CsPbCl3(100) covered by LiBr(100) by r²SCAN+rVV10 => ideal work of separation 0.335 J/m², closest atomic contact across the interface 2.72 Å, interface dipole barrier 0.445 eV
PtSe2(0001) covered by Mg(0001), coincidence cell 2 by r²SCAN+rVV10 => ideal work of separation 0.924 J/m², closest atomic contact across the interface 2.56 Å, interfacial contact potential -1.08 eV